Cr6PdRh in Pm-3 was studied in r²SCAN (remark: doubtful), where its enthalpy of mixing ΔH$_{mix}$ from the Pm$\bar{3}$n end members Cr$_3$Rh and Cr$_3$Pd equals -6.599 meV/atom.